Calculated properties

| Crystal | Symmetry | Theory | Formation energy referenced to the Pm-3m phases of VRu and TiRu [meV/atom] |
|---|---|---|---|
| TiVRu2 | Fm-3m | r²SCAN | 17.89 |